Computed values

formula; space group; system; theory; remark; electron effective mass [electron masses]
PbHfO3; Amm2, orthorhombic; biaxially strained by +1.2% in the (100) plane; GLLB-SC; -; 0.39
rock-salt CaS; Fm-3m; at 0.5 GPa; r²SCAN+D4; -; 0.42
WMo3Te8; Imm2, orthorhombic; -; optB88-vdW; doubtful; 0.50
B2NP; Pmm2; at 1 GPa; GFN1-xTB (tight binding); -; 0.56
In5Al2N7; R-3m, rhombohedral; -; RPBE; -; 0.13
Mo2S3Te; -; sheet, -3% biaxial strain in its plane; DFT-r2SCAN; doubtful; 0.86
SrLaZnTaO6; F-43m, cubic; -; DFT-PBE; doubtful; 7.92
CaFCl; P6_3/mmc, hexagonal; -0.75% strain applied along the [1-100] axis; PBE+D3; -; 0.56